{"formula": "BiIn3Te6", "case": "neutral Va_Te center (site 4 of 6) in a sheet, 40-atom cell", "xc": "DFT-LDA", "remark": "doubtful", "vacuum work function [eV]": 5.05}
{"formula": "tetragonal Mg7Sn", "sg": "No. 139", "case": "Bi_Sn center, 1 in 9", "xc": "DFT (PBEsol)", "density of states within about 0.4 eV of the Fermi energy [states/eV per atom]": 0.394}
{"formula": "monoclinic Ca3Mg2Ag", "sg": "No. 12", "case": "neutral H_i center, 36-atom cell", "xc": "r2SCAN+rVV10", "density of states within about 0.4 eV of the Fermi energy [states/eV per atom]": 0.693}
{"formula": "YLu3As2SbBi", "sg": "Pm", "xc": "PET-OMat-S (machine-learned potential)", "bulk elastic modulus [GPa]": 67}